| formula | symmetry | system | functional | remark | result |
|---|---|---|---|---|---|
| reaction SiCH3* + H* → CH4* + Si* on Si/Ti-terminated Ti5Si3(0001) | - | - | optB88-vdW//rev-vdW-DF2 | the same calculation in rev-vdW-DF2 missed its lab check; the program warned about an electronic state; a stray imaginary mode, so a lower structure may lie near; a lower path, on which other bonds change too, may exist; a much lower path may exist | transition-state energy relative to the separately adsorbed reactants 3.99 eV |
| CMo | P-6m2 | migration of the Ta interstitial | r²SCAN | - | tantalum Bader net charge in the minimum-energy state 1.81 e; local magnetic moment on Ta in the most stable configuration 0 μ_B; defect-induced volume change upon relaxation, lowest-energy state 20.9 Å^3; shortest Ta-C distance in the lowest-energy state 2.20 Å; shortest Ta-Mo distance in the lowest-energy state 2.82 Å |
| Al(iPr-amd) adsorbed on Al-terminated NiAl(100) | - | iPr-amd: N,N'-diisopropylacetamidinate | RPBE//rev-vdW-DF2 | the same calculation in rev-vdW-DF2 missed its lab check | formation energy relative to Al(s), CH4(g), NH3(g) and H2(g) 7.82 eV |
| Si(111) carrying a monolayer of CH3, one on every top Si | - | one impact of a neutral 50 eV Ar atom, incident along the normal, aimed at a point 0.1 Å from the highest Si atom, on a line that passes 0.96 Å from H 2.3 Å above the top and 0.99 Å from H 2.3 Å above the top, slab at 0 K | r2SCAN molecular dynamics | one trajectory, not a mean | kinetic energy of the remaining atoms at the end of the simulation (318 fs) 9.68 eV; potential-energy increase ΔEp in the final frame, at 318 fs 26.15 eV; accumulated damping loss E_damp to the surrounding solid at the last time step (t = 318 fs) 13.60 eV |
| loss of H from Rh(CH2CHCH2)(CO)2* giving Rh(CH2CHCH)(CO)2* + H* on Si-terminated MnP-type RhSi(011), axes b < a < c, pre-dosed with 12.6 Si per nm² | - | 1.58 nm² cell | harmonic transition-state theory on optB88-vdW//rev-vdW-DF2 | the same calculation in rev-vdW-DF2 missed its lab check on clean surfaces' barriers; an adsorbed state may be short-lived; the surface itself rearranges; the search may have missed a lower arrangement of the layer; may be too fast, as any rise to the separated fragments isn't counted | log10 of the forward rate constant in s⁻¹ at 200 °C 1.6; log10 of the forward rate constant in s⁻¹ at 300 °C 3.6; log10 of the forward rate constant in s⁻¹ at 400 °C 5.0 |
| amorphous InGaZnO4 of low density (4.75 g/cm³) | - | O atom (bonded to 2 Ga and 1 Zn; 3.04 Å from the defect) at interstitial H (charge -1; as a hydroxyl; nearest metals Zn at 2.6 Å, Zn at 2.7 Å, In at 3.0 Å, Ga at 3.5 Å and In at 3.8 Å) | r²SCAN | such values missed their lab check; a learned potential made the glass; the structure isn't a minimum in HSE06; metals trap two of the electrons, and in HSE06 such forms are almost never as stable as charge +1; includes a lasting rearrangement of the glass | ¹⁷O quadrupole coupling C_Q (eQV_zz/h) 5.41 MHz; EFG asymmetry parameter η 0.41 |
| interstitially incorporated V in amorphous Ta4N | - | relaxed from the largest voids, mean over sites | RPBE on r2SCAN geometries | the same calculation in r2SCAN missed its lab check; a learned potential made the glass; some hops end in hardly any well; single hops understate the barrier to diffusion | single-hop diffusion barrier, easiest hop 1.90 eV; E_sol at the TS of the minimum-barrier hop (vs. bulk V) 1.86 eV |
| SiF4* → SiF3* + F* on Si-terminated PtSi(011) (b < a < c) with 10.1 Si nm⁻² preadsorbed | - | 1.58 nm² cell | RPBE//rev-vdW-DF2 | not checked against measurements | ΔrE for separately adsorbed species -0.64 eV |